HgFeRh₄Al₂ in P4/mmm / r2SCAN / elastic constant C13: 163.7 GPa / elastic constant C33: 276.4 GPa / elastic constant C44: 105.2 GPa / largest spin moment on one atom: 3.463 μB / Poisson's ratio (Hill average): 0.318 / longitudinal speed of sound in a polycrystal: 5.455 km/s
FeIn₅ in I4/mcm / r2SCAN / elastic constant C13: 34.09 GPa / elastic constant C33: 97.21 GPa / elastic constant C44: 19.05 GPa / largest spin moment on one atom: 2.702 μB / Poisson's ratio (Hill average): 0.306 / longitudinal speed of sound in a polycrystal: 3.230 km/s
EuMgAl₃ in I-4m2 / HISS / elastic constant C13: 27.51 GPa / elastic constant C33: 120.4 GPa / elastic constant C44: 51.75 GPa / largest spin moment on one atom: 7.020 μB / Poisson's ratio (Hill average): 0.176 / longitudinal speed of sound in a polycrystal: 5.430 km/s
Ti2NbAl in P4/mmm, on the lattice of Ti2MoAl / r2SCAN / elastic constant C13: 111.0 GPa / elastic constant C33: 227.2 GPa / elastic constant C44: 78.17 GPa / Poisson's ratio (Hill average): 0.326 / longitudinal speed of sound in a polycrystal: 6.463 km/s / transverse speed of sound in a polycrystal: 3.287 km/s